Simulation summary

crystal, symmetry, method, remark, result, observed
rhombohedral CsGeBr3, R3m, G0W0 with the Wannier-Mott model (from r2SCAN), -, lowest direct exciton energy (G0W0+BSE) 2.16 eV, -
manganese distannide (MnSn2), I4/mcm, DFT-r2SCAN, -, max. atomic moment 3.58 μB; net magnetization 0.00 T; magnitude of the spin polarisation of the Fermi-level density of states 0.00 %; min(E_non-FM) − EFM -78 meV per magnetic atom, "ordered moment 2.33 μB (tetragonal, for Mn, 4.2 K)"
CuIn2GaO5, P-6m2, DFT-r2SCAN, -, ΔEf -1.69 eV atom⁻¹, -
Bi2Ge2S5, P21/m, r2SCAN+rVV10, -, average volume per atom 22.6 Å³/atom, -
Zr4TaB2, Pmmn, DFT-r2SCAN, -, net spin moment 0.00 Bohr magnetons per atom, -
Cu3Mg3MnO8, C2/m, r2SCAN+rVV10, -, ΔEf -1.91 eV atom⁻¹, -
MnFe4Al3, I4/mmm, DFT-r2SCAN, the magnetic order is undecided, max. atomic moment 2.94 μB; net magnetization 1.35 T; magnitude of the spin polarisation of the Fermi-level density of states 13 %, -
Mn4GaSb, P-6m2, DFT-r2SCAN, -, max. atomic moment 3.76 μB; net magnetization 0.00 T; magnitude of the spin polarisation of the Fermi-level density of states 0.00 %; min(E_non-FM) − EFM -63 meV per magnetic atom, -
Al3C2, P-3m1, DFT-r2SCAN, -, ΔEf -0.14 eV atom⁻¹, -
calcium selenate (CaSeO4), I41/a, DFT-r2SCAN, -, average volume per atom 12.4 Å³/atom, -
Ca3Mg2As2S2, R-3m, DFT-r2SCAN, -, average volume per atom 23.3 Å³/atom, -
Tm4LuOsTe4, P-1, r2SCAN+rVV10, -, ΔEf -1.28 eV atom⁻¹, -